Computed values

When a (11-20) slab of H1 Lu1 Te1 in #187 (t_film = 3.9 Å) is calculated with r2SCAN, the E_vac − E_CBM is 4.8 eV.
When a (11-20)-oriented slab of As2 Au1 Cs3 K2 (roughly 9 angstroms thick, using the ordered phase's crystallographic axes) is calculated with HSE06, the E_vac − E_CBM is 1.9 eV.
When a (0 0 1) slab of F3 Pb1 in #225 (t_film = 9.0 Å) is calculated with r2SCAN, the E_vac − E_CBM is 5.5 eV.
When the (11-20) surface of CsMnInCl6 in P312 (9.8 Å film) is calculated with optB88-vdW, the E_vac − E_CBM is 4.1 eV.
We ran PBEsol on a (0 1 0) slab of Al1 As3 B1 Ga1 in #8 (t_film = 7.5 Å) and found that its E_vac − E_CBM is 4.5 eV.
We ran LDA on a sheet of SiBiTe3 in P-31m (1 layer) and found that its E_vac − E_CBM is 4.0 eV.
When the (010) surface of In2Ga3AsSb4 in Imm2 (4.4 Å film) is calculated with HSE06, the E_vac − E_CBM is 4.0 eV.
We ran r2SCAN on a (0 1 0) slab of iridium diphosphide (IrP2) in #14 (t_film = 14.5 Å) and found that its E_vac − E_CBM is 5.1 eV.
We ran r2SCAN on a (11-20) slab of As1 Ga1 S1 Zn1 in #160 (t_film = 13.7 Å) and found that its E_vac − E_CBM is 3.7 eV.
We ran r2SCAN+D3(BJ) on a (010)-oriented slab of Al2 As3 B1 (roughly 11 angstroms thick, using the ordered phase's crystallographic axes) and found that its E_vac − E_CBM is 4.0 eV.
We ran HSE06 on the (100) surface of TlGaSe2 in I4/mcm (4.0 Å film) and found that its E_vac − E_CBM is 4.6 eV.
We ran HSE06+D3 on a two-dimensional (2D) nanosheet of CdI2-type calcium iodide (N = 2 layers) and found that its E_vac − E_CBM is 2.4 eV.
We ran PBEsol on a (11-20) slab of Ga1 Na1 Si1 in #194 (t_film = 4.1 Å) and found that its E_vac − E_CBM is 2.7 eV.
When a (0 0 1) slab of Na3 Nb1 Se4 in #217 (t_film = 11.0 Å) is calculated with TASK, the E_vac − E_CBM is 3.9 eV.
We ran PBEsol on a (0 1 0) slab of Br3 Li1 Sn1 in #11 (t_film = 8.6 Å) and found that its E_vac − E_CBM is 3.2 eV.
When a (0 0 1) slab of O4 Ta1 Ti1 in #13 (t_film = 10.0 Å) is calculated with r2SCAN, the E_vac − E_CBM is 3.6 eV.
We ran LDA on a (1 0 0) slab of mercuric sulfide (HgS) in #31 (t_film = 15.3 Å) and found that its E_vac − E_CBM is 4.9 eV.
When the (001) surface of Hf2TiO6 in P42/mnm (14.0 Å film) is calculated with HLE17, the E_vac − E_CBM is 3.4 eV.
We ran PBEsol on a (1 0 0) slab of Al1 As1 In2 Sb2 in #119 (t_film = 8.8 Å) and found that its E_vac − E_CBM is 4.0 eV.
We ran HSE06 on a (11-20) slab of Ac1 Cs1 S1 Se1 in #160 (t_film = 4.5 Å) and found that its E_vac − E_CBM is 1.9 eV.
We ran rSCAN on a (0 1 0) slab of Bi1 Sb1 Sn2 Te5 in #8 (t_film = 6.2 Å) and found that its E_vac − E_CBM is 3.7 eV.
We ran HSEsol on a two-dimensional (2D) nanosheet of Ac1 Br1 F1 I1 in #160 (1L nanosheet) (remark: doubtful) and found that its E_vac − E_CBM is 2.8 eV.
When a (11-20) slab of scandium(III) telluride (Sc2Te3) in #148 (t_film = 7.0 Å) is calculated with EV93, the E_vac − E_CBM is 4.1 eV.
We ran LAK on a (0 0 1) slab of Ru1 Se1 Te1 in #198 (t_film = 12.3 Å) and found that its E_vac − E_CBM is 4.1 eV.
We ran SCAN+rVV10 on a (1 0 0) slab of Br1 Ca1 I2 K1 in #11 (t_film = 17.5 Å) and found that its E_vac − E_CBM is 2.3 eV.
When the (010) surface of Ca2ScBiO6 in P21/c (5.8 Å film) is calculated with r2SCAN, the E_vac − E_CBM is 4.1 eV.
We ran N12 on a (010)-oriented slab of I5 In1 Tl4 (roughly 10 Å in thickness, outermost In sites occupied by Au) and found that its E_vac − E_CBM is 3.5 eV.
When a (1 0 0) slab of Ca2 S4 Sn1 in #55 (t_film = 14.1 Å) is calculated with r2SCAN+D3(BJ), the E_vac − E_CBM is 4.8 eV.
We ran N12-SX on a (1 0 0) slab of H2 Sr2 Te1 in #139 (t_film = 12.3 Å) and found that its E_vac − E_CBM is 1.6 eV.
When a (10-10) slab of Na1 P1 Rb2 in #194 (t_film = 9.1 Å) is calculated with r2SCAN, the E_vac − E_CBM is 2.0 eV.
We ran LDA on a (0 1 0) slab of Cd1 O3 Sn1 Zn1 in #11 (t_film = 4.4 Å) and found that its E_vac − E_CBM is 4.2 eV.
We ran HSE06 on the point defect Hg_Ga (site 2 of 6) in a sheet of Ga6 Se1 Te5 (1-in-18 replacement) (remark: doubtful) and found that its E_vac − E_CBM is 4.8 eV.